Computed values

When interstitial H in amorphous In-Ga-Zn oxide (In:Ga:Zn = 2:2:1) (168-atom sample no. 4, Fermi level at the conduction band minimum, against ½H2) is calculated with HISS (remark: a learned potential made the glass; the activation energy is too high, to judge by measurements), the E_form,min + E_mig (long-range), charge +1 is 0.69 eV. We ran HSE06 on H interstitial in amorphous In-Ga-Zn-O (In:Ga:Zn = 1:1:4) (mean over samples, Fermi level at the conduction band minimum, against ½H2) (remark: a learned potential made the glass; the activation energy is too high, to judge by measurements) and found that its E_form,min + E_mig (long-range), charge +1 is 0.23 eV. We ran r2SCAN on interstitial H in loosely packed, low-density amorphous InGaZnO4 (5.53 g/cm³) (168-atom sample no. 1, Fermi level at the conduction band minimum, against ½H2) (remark: a learned potential made the glass; the activation energy is too high, to judge by measurements) and found that its E_form,min + E_mig (long-range), charge +1 is 0.17 eV. We ran r2SCAN on interstitial H in amorphous In-Hf-Zn oxide (In:Hf:Zn = 3:1:2) (145-atom sample no. 6, Fermi level at the conduction band minimum, against ½H2) (remark: a learned potential made the glass; the activation energy is too high, to judge by measurements on In-Ga-Zn oxides; corrected for the glass's own relaxation) and found that its E_form,min + E_mig (long-range), charge +1 is 0.31 eV. We ran r2SCAN on interstitial H in amorphous In-Ga-Sn-Zn oxide (In:Ga:Sn:Zn = 2:1:1:2) (145-atom sample no. 6, Fermi level at the conduction band minimum, against ½H2) (remark: a learned potential made the glass; the activation energy is too high, to judge by measurements on In-Ga-Zn oxides) and found that its E_form,min + E_mig (long-range), charge +1 is -0.11 eV.